Calculated properties

Task: estimate the r2SCAN meta-GGA result for AgZrF6 (space group P-1) (remark: without LO-TO splitting).
Answer: maximum zone-center phonon frequency (no LO-TO splitting) 610 cm^-1

Task: estimate the r2SCAN meta-GGA result for CaCrTeO6 (space group P-31c) (remark: without LO-TO splitting).
Answer: maximum zone-center phonon frequency (no LO-TO splitting) 739 cm^-1

Task: estimate the PBEsol+U result for tetragonal Cu₃YBa₂O₆ (remark: without LO-TO splitting).
Answer: maximum zone-center phonon frequency (no LO-TO splitting) 617 cm^-1

Q: What does r2SCAN meta-GGA give for TiBaGe₂O₇ (space group C2, No. 5) (remark: without LO-TO splitting)?
A: The maximum zone-center phonon frequency (no LO-TO splitting) is 860 cm^-1.

Q: What does r2SCAN+U give for RuNiBa₂O₆ (space group R3̄m, No. 166) (remark: without LO-TO splitting)?
A: The maximum zone-center phonon frequency (no LO-TO splitting) is 691 cm^-1.

Task: estimate the r2SCAN+rVV10 result for GaBe₂CuTe₄ (space group I4̄2m, No. 121) (remark: without LO-TO splitting).
Answer: maximum zone-center phonon frequency (no LO-TO splitting) 469 cm^-1

Task: estimate the r2SCAN meta-GGA result for KCsC₄N₆ (space group C2/c, No. 15) (remark: without LO-TO splitting).
Answer: maximum zone-center phonon frequency (no LO-TO splitting) 2269 cm^-1

Task: estimate the r2SCAN+U result for NbMnF₆ (space group P1̄, No. 2) (remark: without LO-TO splitting).
Answer: maximum zone-center phonon frequency (no LO-TO splitting) 626 cm^-1

Q: What does r2SCAN+U give for KCoPO₄·H₂O (space group Pc, No. 7) (remark: without LO-TO splitting)?
A: The maximum zone-center phonon frequency (no LO-TO splitting) is 3502 cm^-1.

Q: What does r2SCAN meta-GGA give for MgTe₆O₁₃ (space group R3̄, No. 148) (remark: without LO-TO splitting)?
A: The maximum zone-center phonon frequency (no LO-TO splitting) is 792 cm^-1.

Q: What does r2SCAN+rVV10 give for CsCdBr₃ (caesium cadmium bromide) (space group P6₃/mmc, No. 194) (remark: without LO-TO splitting)?
A: The maximum zone-center phonon frequency (no LO-TO splitting) is 187 cm^-1.

Task: estimate the r2SCAN meta-GGA result for Zn(OH)₂ (zinc(II) hydroxide) (space group P2₁2₁2₁, No. 19) (remark: without LO-TO splitting).
Answer: maximum zone-center phonon frequency (no LO-TO splitting) 3397 cm^-1